DFT results

- methyl-terminated OSG (SiCOH) with Me/Si = 1.0 (Si22C22O33H66 cell), one Kr atom, transition-state structure in one cell's limiting constriction, whose centre lies 1.96 Å from the nearest atom of the undistorted network, shortest contact 2.66 Å from guest Kr to host H: r²SCAN+rVV10 (remark: the glass is a bond-switching model) Bader charge on Kr 0.01 e, largest single-atom displacement of the glass network 1.61 Å, host strain energy 0.50 eV